compound  system  method  remark  initial-state O 1s core-level shift (CLS) in binding energy due to the defect for a single atom at 2.8 Å from its centre (2nd highest in value of 3 inequivalent sites there) [eV]  defect-induced O 1s BE shift without final-state effects (one atom 2.8 Å from the defect center, maximum signed value of the 3 site types there) [eV]  defect-induced initial-state ΔEB(Si 2p) for one atom at a distance of 2.8 Å from the defect center [eV]  defect-induced initial-state ΔEB(Si 2p) for one atom at a distance of 2.9 Å from the defect center [eV]  defect-induced initial-state ΔEB(O 1s) for one atom at a distance of 3.1 Å from the defect center [eV]  defect-induced initial-state ΔEB(O 1s) for one atom at a distance of 3.2 Å from the defect center [eV]
SiO2 film on the Si(110) substrate  interstitial H (charge +1; 3.0 Å into the amorphous SiO2 from the interface; nearest its centre are H at 0.0 Å, O at 1.0 Å and O at 1.8 Å) in a stack  PBEsol on HSE06 geometries  atoms' shifts narrowly missed their lab check; one small model of the interface  0.90  1.02  0.70  0.74  0.61  0.84